DFT results

- TlAgTe(100)/rhombohedral Al2O3(01-12): r²SCAN+rVV10 with HSE06 band edges valence offset (film less substrate) 3.19 eV, conduction offset (film less substrate) -4.13 eV
- CaAg(001)/Ba2ZrO4(001) interface: r²SCAN+rVV10 (remark: this method failed a lab check: work of separation) work of separation 0.788 J/m²
- Ag(110)/ML MoSi2N4 contact: r²SCAN+rVV10 with HSE06 band edges (remark: this method failed a lab check: a barrier's change between two contacts, against spectra) electron barrier 0.0723 eV, hole barrier 2.30 eV
- KMgH3(110)/Ge(110), coincidence cell 2: r²SCAN+rVV10 with HSE06 band edges valence offset (film less substrate) -3.35 eV, conduction offset (film less substrate) -0.400 eV
- Li2ZrF6(10-10)/trigonal SiO2(01-11): r²SCAN+rVV10 with HSE06 band edges valence offset (film less substrate) -1.44 eV, conduction offset (film less substrate) -0.324 eV
- interface between Cd and GaSb(110): DFT-r2SCAN interface energy 0.438 J/m²
- HfSi2(010)/AlN(10-10) interface, coincidence cell 2: r²SCAN+rVV10 shortest distance across 1.84 Å, interface dipole 0.664 eV
- TiAl3(101)/LaBi(100) interface: r²SCAN+rVV10 work of separation 1.54 J/m², shortest distance across 2.66 Å, contact potential 0.636 eV
- GaAs–InxAl1−xAs (x = 0.4375) heterointerface on GaAs(001): HSE06 + SOC electron barrier from the first layer into the second 0.191 eV, hole barrier from the first layer into the second 0.174 eV, theoretical first layer's gap 1.30 eV, theoretical second layer's gap 1.67 eV
- P42/mnm TaO2(100) on C2/c Ba2ZnO3(010): r²SCAN+rVV10 shortest distance across 2.79 Å, interface dipole 2.05 eV
- Fm-3m LiBr(100) on I-42d CuInS2(110), fit 2: r²SCAN+rVV10 work of separation 0.397 J/m², shortest distance across 2.48 Å, interface dipole -0.458 eV
- Pnma Ir2Si(010) on F-43m HoNiSb(110): r²SCAN+rVV10 shortest distance across 2.22 Å, interface dipole 1.61 eV
- TiTe2/ML phosphorene contact: r²SCAN+rVV10 with HSE06 band edges (remark: this method failed a lab check: a barrier's change between two contacts, against spectra) electron barrier 1.08 eV, hole barrier 0.433 eV
- F-43m CdSe(100) on Cmce Ba2PdF6(100): r²SCAN+rVV10 with HSE06 band edges valence offset (film less substrate) 2.03 eV, conduction offset (film less substrate) -0.609 eV
- 1L-WSe2/1L-MoxW1−xTe2 (x = 0.5): r²SCAN+rVV10 with HSE06 band edges (remark: this method failed a lab check: barrier for holes) hole barrier from the lower sheet into the upper 0.283 eV
- BaMg2Bi2(10-11)/orthorhombic BaTiO3(010) interface: r²SCAN+rVV10 work of separation 0.960 J/m², shortest distance across 1.92 Å, interface dipole 0.0626 eV